{"compound": "F interstitial in amorphous Ga-Zn-O (Ga:Zn = 1:1)", "system": "net charge -1, twofold-coordinated fluoride, Ga–F = 1.88 Å, Zn–F = 2.14 Å", "method": "r²SCAN", "remark": "a learned potential made the glass", "highest harmonic LVM wavenumber of the defect in a rigid host [cm^-1]": 447, "Bader charge of that F [e]": -0.80}
{"compound": "amorphous SiO₂ with one OH group per six Si atoms (Si₃₆O₇₅H₆ model)", "system": "reaction Si-O + CH3OH → Si-OCH3 + H-O of one molecule with one Si-O bond, in the activated complex for reaction at Si in 4-fold O coordination, cleaving a typical 1.62 Å bond to O that links 2 Si at an angle of 128°", "method": "r2SCAN+rVV10", "remark": "the glass is a bond-switching model; the highest of 2 saddles; a higher saddle may lie on the way", "net charge on the attacked Si by Bader partitioning [e]": 3.26, "atoms-in-molecules (AIM) net charge of the leaving oxygen [e]": -1.47, "Bader effective charge of the O atom originating from the molecule [e]": -1.39, "transferred-H Bader charge [e]": 0.64}
{"compound": "zinc-blende boron nitride", "system": "point defect Cᵢ, q = -1, 1 unpaired spin, defect density 1e20 cm⁻³, without phonon-carrier scattering", "method": "r2SCAN + T-matrix and Boltzmann transport", "remark": "this method missed its lab check on dopants that give free carriers; the defect's scattering is probably a little low; leaves out scattering by the defect's spin or reorientation", "lattice thermal conductivity κL at 300 K with the defect modeled as a massless force-constant perturbation [W m⁻¹ K⁻¹]": 405}
{"compound": "α-tellurium(IV) oxide", "system": "point defect K_Te", "method": "HSE06", "remark": "the host's gap may be too narrow", "(+1/−1) charge transition level above the VBM [eV]": 1.22, "(+1/−1) charge transition level below the CBM [eV]": 2.97, "(−1/−3) charge transition level above the VBM [eV]": 1.47, "(−1/−3) charge transition level below the CBM [eV]": 2.72}
{"compound": "O vacancy near the interface of ZrO₂/SiO₂ on Si(001)", "system": "0.1 Å into amorphous SiO₂ from interface 3 (second SiO₂/ZrO₂ interface), site bonded to 3 Zr", "method": "HSE06", "remark": "one site in one model; shallow levels aren't counted", "stable charge state q for EF = EV (Si) [e]": 1, "stable defect charge at the n-type limit of the Si gap (EF = E_CBM) [e]": 0.00}
{"compound": "reaction of gaseous Mo(PF₃)₆ with 4 SiH₂I₂(g) to give solid MoSi₂, 2 SiI₄(g), 6 PF₃(g) and 4 H₂(g)", "method": "RPBE//rev-vdW-DF2", "remark": "this method missed its lab check, putting depositions too far uphill", "electronic contribution to the reaction energy [eV]": 0.71, "free energy of reaction, ΔGr, at 200 °C and a partial pressure of 1 bar for each gas [eV]": -4.41, "free energy of reaction, ΔGr, at 300 °C and a partial pressure of 1 bar for each gas [eV]": -5.36, "free energy of reaction, ΔGr, at 400 °C and a partial pressure of 1 bar for each gas [eV]": -6.30}
{"compound": "reaction Rh(EtCp)(chd)* → Rh(cyclo[C(CHCH3)CHCHCHCH])(chd)* + H* on Rh(100)", "system": "chd: 1,3-cyclohexadiene", "method": "harmonic transition-state theory on r2SCAN+rVV10//rev-vdW-DF2", "remark": "the same calculation in rev-vdW-DF2 missed its lab check on barriers", "decadic logarithm of the forward rate coefficient in s⁻¹ at 200 °C": 11.4, "decadic logarithm of the forward rate coefficient in s⁻¹ at 300 °C": 11.6, "decadic logarithm of the forward rate coefficient in s⁻¹ at 400 °C": 11.8, "log10 of the reactive sticking probability at 300 °C": 0.0}
{"compound": "gaseous BH2(NiPr2)", "system": "name: (diisopropylamino)borane", "method": "binary-encounter-Bethe (BEB) theory on G0W0 levels//ωB97X-D3(BJ)", "remark": "not checked against measurements", "Maxwellian EII rate coefficient at kT_e = 2 eV [m³/s]": 3.8e-16, "Maxwellian EII rate coefficient at kT_e = 3 eV [m³/s]": 3.6e-15, "Maxwellian EII rate coefficient at kT_e = 5 eV [m³/s]": 2.6e-14, "Maxwellian EII rate coefficient at kT_e = 10 eV [m³/s]": 1.5e-13}